compound & space group & system & functional & result \\
\hline
BaAu$_3$Zn$_2$ & Cmcm & - & r2SCAN & bulk modulus 71 GPa \\
TiPtZn2 & Fm-3m & wavelength: 300, thickness: 10 & PBEsol & b* (yellowness/blueness) 22; C* 22; solar absorptance of a flat surface 49 %; luminous transmittance in daylight (10 nm film) 26 %; hyperbolic window width ΔE 0.00 eV; absolute reflectance anisotropy between polarizations at 300 nm 0 points \\